monoclinic Ca$_{2}$Ga$_{2}$Pt (C2/m) by r2SCAN -> platinum 5d occupation number per atom 9.1, occupied Pt 5d band centre relative to E$_{F}$ -3.45 eV, gallium 4s occupation number per atom 1.4, occupied Ga 4s band centre relative to E$_{F}$ -6.20 eV, gallium 4p occupation number per atom 2.7, occupied Ga 4p band centre relative to E$_{F}$ -2.19 eV
CaLaIn (P3m1) by r2SCAN -> lanthanum 5d occupation number per atom 2.2, occupied La 5d band centre relative to E$_{F}$ -1.32 eV, lanthanum 4f occupation number per atom 0.1, occupied La 4f band centre relative to E$_{F}$ -0.66 eV, indium 5s occupation number per atom 1.3, occupied In 5s band centre relative to E$_{F}$ -5.15 eV